DFT results

Task: estimate the r²SCAN+rVV10 result for Bi2ZnO4 (C2/m, #12).
Answer: Zn–O nearest-neighbor distance 1.99 Å and Bi–O nearest-neighbor distance 2.14 Å

Q: What does r²SCAN give for Na2CaP4O12 (P4/nbm, #125)?
A: The P–O nearest-neighbor distance is 1.48 Å, the Na–O nearest-neighbor distance is 2.29 Å and the Ca–O nearest-neighbor distance is 2.46 Å.